1. L12 Pt3Ni (space group #221), +2.25% shear strain between [110] and [001]: GGA-PBEsol (remark: doubtful) electron spin polarization in an energy window around E_F -44.05 %, strain energy 2.645 meV per atom
2. tetragonal LaTi2GaC (space group #123): HSE electron spin polarization in an energy window around E_F 52.91 %, highest spin moment of any atom 0.875 Bohr magnetons
3. rhombohedral CaCuF6 (space group #148): WC electron spin polarization in an energy window around E_F 99.92 %, highest spin moment of any atom 0.467 Bohr magnetons
4. orthorhombic HfV2C (space group #65), on the lattice of HfTi2C: HSE electron spin polarization in an energy window around E_F 5.35 %, highest spin moment of any atom 0.510 Bohr magnetons
5. MnCuZn6 (space group P4/mmm), +2% biaxial strain in the (001) plane: r2SCAN+rVV10 (remark: doubtful) electron spin polarization in an energy window around E_F -29.05 %, strain energy 3.200 meV per atom
6. Au2CrO2 (space group P-3m1), +0.5% biaxial strain in the (0001) plane: HISS electron spin polarization in an energy window around E_F 56.90 %, highest spin moment of any atom 2.618 Bohr magnetons, strain energy 0.602 meV per atom, direction-averaged in-plane stress σ_ip (positive for tension) 1.466 GPa
7. orthorhombic HfIrPtNi (space group #47): HSE electron spin polarization in an energy window around E_F -47.05 %, highest spin moment of any atom 0.888 Bohr magnetons, polycrystalline Poisson's ratio ν (Hill average) 0.278, speed of sound (longitudinal, polycrystalline) 4.662 km s⁻¹, aggregate shear-wave velocity V_S 2.584 km s⁻¹, Debye temperature from elastic constants 347.7 K
8. cubic TiFeCoSi (space group #216), +1.5% biaxial strain in the (001) plane: LDA (remark: doubtful: the smearing may have much effect on the result) electron spin polarization in an energy window around E_F 49.53 %, highest spin moment of any atom 0.516 Bohr magnetons
9. cubic Dy4Pt4BiSb3 (space group #215): r²SCAN electron spin polarization in an energy window around E_F -84.12 %, highest spin moment of any atom 4.915 Bohr magnetons
10. BaCrF6 (space group R-3m): r²SCAN electron spin polarization in an energy window around E_F 100 %, highest spin moment of any atom 1.783 Bohr magnetons
11. tetragonal ZrTaFe2 (space group #123): LDA (VWN) (remark: doubtful) electron spin polarization in an energy window around E_F 58.73 %
12. Y2TiNbGe2 (space group P-4m2), on the lattice of Sc2TiNbGe2: GGA-PBEsol electron spin polarization in an energy window around E_F 8.50 %, highest spin moment of any atom 0.122 Bohr magnetons, Drude plasma energy ħω_p averaged over directions 3.098 eV, ħω_p,ab 3.391 eV, intraband plasma frequency ω_p (E ∥ c) 2.404 eV, bulk resistivity × MFP, directional mean 16.26 10⁻¹⁶ Ω m²
13. orthorhombic CoCuAu8 (space group #65): SOGGA (remark: not the ground state) electron spin polarization in an energy window around E_F -62.61 %, highest spin moment of any atom 1.696 Bohr magnetons
14. orthorhombic Hf3VCN3 (space group #47): LDA electron spin polarization in an energy window around E_F 26.54 %
15. rhombohedral TiO3 (space group #166): r²SCAN electron spin polarization in an energy window around E_F -99.96 %
16. rhombohedral CoGaF6 (space group #148): GGA-PBEsol electron spin polarization in an energy window around E_F -100 %, G_Hill 39.38 GPa, isotropic Young's modulus in the Voigt–Reuss–Hill (VRH) scheme 85.75 GPa, single-crystal elastic constant C11 74.79 GPa, single-crystal elastic constant C12 -15.48 GPa, single-crystal elastic constant C13 30.51 GPa
17. cubic Ba2CrTeO6 (space group #225): r²SCAN (remark: doubtful: two programs disagree under PBEsol) electron spin polarization in an energy window around E_F -15.77 %
18. Mn2CoSn (space group F-43m), -1% biaxial strain in the (111) plane: SCAN (remark: doubtful: the run may have ended in a false, metastable or unconverged electronic or spin state) electron spin polarization in an energy window around E_F -8.18 %, highest spin moment of any atom 3.798 Bohr magnetons
19. cubic MnPdNi4 (space group #216): mBEEF (remark: doubtful) electron spin polarization in an energy window around E_F -63.65 %
20. monoclinic Ti4S3O3 (space group #5): MS-PBEl electron spin polarization in an energy window around E_F -12.61 %, highest spin moment of any atom 0.434 Bohr magnetons
21. cubic CmPt2 (space group #227): GGA-PBEsol (remark: doubtful) electron spin polarization in an energy window around E_F -5.76 %
22. trigonal V4Te7Se (space group #156): HSEsol electron spin polarization in an energy window around E_F 18.14 %, highest spin moment of any atom 1.802 Bohr magnetons
23. hexagonal VFeSb (space group #194), +3% uniaxial strain along [1-100]: HSE (remark: doubtful) electron spin polarization in an energy window around E_F 4.71 %, highest spin moment of any atom 2.569 Bohr magnetons
24. trigonal BaIrSiO6 (space group #149): r²SCAN (remark: doubtful) electron spin polarization in an energy window around E_F 64.06 %